DFT results

cubic PdPtSi [F$\bar{4}$3m, #216]; PBEsol+DMFT; largest paramagnetic-state d-shell local moment at long times: 0.019 μB; largest instantaneous d-shell magnetic moment: 0.755 μB; quasiparticle mass enhancement factor m*/m$_{b}$: 1.014
orthorhombic VFeRhPt [Pmmm, #47], +0.5% uniaxial deformation along [001]; PBEsol+DMFT; largest paramagnetic-state d-shell local moment at long times: 1.706 μB; largest instantaneous d-shell magnetic moment: 2.372 μB; quasiparticle mass enhancement factor m*/m$_{b}$: 2.781